{"formula": "CuIn intermetallic", "sg": "R-3m", "case": "10 GPa", "xc": "PET-MAD-S 1.6 (machine-learned potential)", "mean atomic volume [Å^3/atom]": 15.9}
{"formula": "AuAl", "sg": "R-3m", "xc": "PET-OMAD-S (machine-learned potential)", "mean atomic volume [Å^3/atom]": 16.4}